crystal  symmetry  theory  remark  result
ZrSeTe  P21/m  DFT (LDA)  -  N(E) within ~0.2 eV of E_F 0.188 states/eV per atom
Ru4Rh3Co  Pm, no. 6  DFT (r2SCAN)  doubtful: it includes the strain energy of another functional's geometry  heat of formation 0.06 eV/atom
AgInOS  P21/c, no. 14  DFT (PBEsol)  doubtful: the gap is so narrow that the bands may be inverted  average electron effective mass 0.28 m_0
ScInGa2S6  Imm2, no. 44  DFT (r2SCAN)  -  calculated VBM–CBM gap 0.56 eV